DFT results

When Y3InS6 in #146 is calculated with LDA, the harmonic average of the effective mass of holes over crystal directions is 0.598 m0.
We ran PBEsol on CaPbZr2O6 in #44 and found that its harmonic average of the effective mass of holes over crystal directions is 1.780 m0 and its ω_max(Γ) of the simulation cell is 769.3 1/cm.
When PbCd3SSe3 in #25 is calculated with LDA, the harmonic average of the effective mass of holes over crystal directions is 0.774 m0.
When Ca2BeSbBi in #36 is calculated with r2SCAN, the harmonic average of the effective mass of holes over crystal directions is 0.300 m0.
When CaAgSCl in #166 is calculated with r2SCAN+D3(BJ), the harmonic average of the effective mass of holes over crystal directions is 1.038 m0.
When BaCuSbSe3 in #11 is calculated with r2SCAN (remark: doubtful), the harmonic average of the effective mass of holes over crystal directions is 1.406 m0.
We ran r2SCAN on Mg2BeHgZn2Te4S2 in #1 and found that its harmonic average of the effective mass of holes over crystal directions is 0.350 m0, its ω_max(Γ) of the simulation cell is 500.7 1/cm and its enthalpy of mixing ΔH_mix from the C2 end members Mg2BeHgZn2Te6 and Mg2BeHgZn2S6 is 13.67 meV per atom.
When Li2GeSe2Te in #44 is calculated with GAM, the harmonic average of the effective mass of holes over crystal directions is 0.539 m0.